First-principles data

| compound | space group | system | method | remark | result |
|---|---|---|---|---|---|
| orthorhombic BiIn2Te3 | Immm | Br_i defect | r2SCAN+rVV10 | with one In atom pushed out of its site | volume change on inserting one Br atom 54.3 Å^3 |
| tetragonal MgZn4Te5 | I-4 | - | r2SCAN+rVV10 | - | ⟨γ⟩_Wulff 0.44 J/m²; percentage area of the main crystallographic form in the equilibrium habit 65 %; flatness of the crystal's equilibrium form 1; particle elongation (Gibbs–Wulff construction) 1.01; degree of sphericity of the equilibrium crystal habit 0.91; energy of formation of a 5 nm nanocrystal -0.516 eV per atom |
| rhombohedral Ca2Zn15Al2 | R-3m | - | r2SCAN meta-GGA | - | formation energy from the elements -0.21 eV per atom |
| cubic Sc3Ga5O12 | Ia-3d | - | r2SCAN meta-GGA | - | crystallographic density Dx 5.26 g/cc; signed distance to the hull of all other phases (positive above) 51 meV/atom; cohesive energy 5.72 eV per atom |
| cubic La3TiO | Pm-3m | - | r2SCAN+rVV10 | - | net magnetization 0.00 μB per atom |
| SrMg2As2 | P-3m1 | - | HSE06 with spin-orbit coupling where it matters, at 300 K | - | HSE06 density-of-states hole mass mdh 0.81 mₑ |
| La2Ir3Sn5 | Ibam | (010) surface | r2SCAN meta-GGA | on (010), O next to La, H to Ir and La | energy barrier for H2O dissociation from the molecularly adsorbed state (r²SCAN) 0.47 eV; transition-state energy ETS for dissociative adsorption of H2O (r²SCAN) -0.31 eV |
| monoclinic NbW4 | C2/m | (001) surface plane | r2SCAN meta-GGA | - | surface formation energy 3.61 J/m² |